DFT results

single rhodium atom on free-standing graphene with a C monovacancy under a 6% biaxial tensile strain, at the transition state for passing through
functional: r²SCAN+rVV10
remark: the spin state depends on the k-mesh
Hirshfeld-partitioned spin magnetization on Rh: 0.04 μ_B
net magnetic moment (spin): 0 μ_B

acid dissociation HCO₃⁻ ⇌ CO₃²⁻ + H⁺ in aqueous solution, ligand, in any protonation state: carbonate
functional: ωB97M-V/SMD//B3LYP-D4 with no outer waters and a literature proton hydration energy
remark: this method missed its lab check; the method's mean absolute error on like measurements is 3.0 log units
pK_a at 25 °C: 17.7
ΔG°_rxn(25 °C): 101.0 kJ mol⁻¹

InGaZnO₄ (amorphous, quench rate = 270 K/ps), O atom (bonded to 2 In, 1 Ga and 1 Zn; 2.72 Å from the defect) at an O vacancy (charge +2; the missing O was bonded to 2 In and 2 Zn; nearest metals In at 2.2 Å, In at 2.4 Å, Zn at 2.7 Å, Zn at 2.9 Å and Zn at 3.1 Å)
functional: LAK on r²SCAN geometries
remark: such values missed their lab check; a learned potential made the glass
C_Q(¹⁷O): -2.65 MHz

an O vacancy in amorphous Ga-Zn oxide (Ga:Zn = 1:5), 150-atom sample no. 1
functional: HSE06 (relaxed in HSE06) + transition-state theory with r²SCAN prefactors
remark: a learned potential made the glass; not checked against measurements; the highest saddle's energy is only estimated
diffusion activation energy of the defect (charge state +2, 100–400 °C): 1.48 eV
lg(D_0 / cm² s⁻¹), charge state +2, Arrhenius fit over 100–400 °C: -1.6